First-principles data

| Formula | Space group | Method | Result |
|---|---|---|---|
| Ni3Ta | Pm-3n, cubic | DFT-r2SCAN | D(E) averaged from about 0.2 eV below to about 0.2 eV above EF 0.879 states/eV per atom |
| Sr3Ga2O6 | I4/mmm | r²SCAN+rVV10 | heat of formation -2.72 eV/atom |